Computed values

compound, space group, case, theory, remark, maximum zone-center phonon frequency (no LO-TO splitting) [1/cm]
YSn, Cmcm, -, PBEsol, without LO-TO splitting, 180
CoNi5, P-6m2, -, PET-OMat-S (machine-learned potential), without LO-TO splitting, 294
SnGeSi2O8, C2/m, -, PET-OMAD-S (machine-learned potential), without LO-TO splitting, 841
AgAlSe2, P3m1, -1.5% uniaxial strain parallel to [1-100], HSE06, without LO-TO splitting, 372
Zn2OSe, P3m1, under 1 GPa, N12, without LO-TO splitting, 482
Sr2AlNbO6, Fm-3m, -0.8% uniaxial strain along [110], r²SCAN+D3(BJ)-ATM, without LO-TO splitting, 861
Sc4InAl3N8, R3m, -, PET-MAD-S 1.6 (machine-learned potential), without LO-TO splitting, 730
CaBeZn2S4, P3m1, -, HSE06, without LO-TO splitting, 605
HgCd3STe3, R3m, -, PBEsol, without LO-TO splitting, 261
Pd5Sn, C2/m, -, PBEsol, without LO-TO splitting, 215
TlPS2Se2, P1, lattice fixed to that of InPS2Se2, r2SCAN, without LO-TO splitting, 533
MgZnAl, I4mm, -, HSE06, without LO-TO splitting, 242
ordered GaAs0.25Sb0.75, I-42m, -, PBEsol, without LO-TO splitting, 240
In3AlAs3Sb, R3m, -, vdW-DF2, without LO-TO splitting, 268
La2PtAl3, R-3m, under 2 GPa, PET-MAD-S 1.6 (machine-learned potential), without LO-TO splitting, 309
MgAs4O8, P-1, -, MACE-MPA-0 (machine-learned potential), without LO-TO splitting, 699
Sr2SnO2SeS, Cm, +0.5% biaxial strain in the (100) plane, r2SCAN, without LO-TO splitting, 597
Cu3In, Pm-3m, lattice fixed to that of Ag3In, HSEsol, without LO-TO splitting, 99
NbF2Cl2, P2/c, under 4.5 GPa, r²SCAN+rVV10, without LO-TO splitting, 537
BiSbTe2Br2, Pm, -, MACE-MPA-0+D3(BJ) (machine-learned potential), without LO-TO splitting, 174
ZnAl3, P-6m2, -, PET-OMAD-S (machine-learned potential), without LO-TO splitting, 289
CsAg2F3, Immm, -, r2SCAN, without LO-TO splitting, 308
ScPtCo2, P4/mmm, under 10 GPa, r2SCAN, without LO-TO splitting, 304
Mg2ZnCdPt2O8, Imm2, -, SevenNet-l3i5 (machine-learned potential), without LO-TO splitting, 631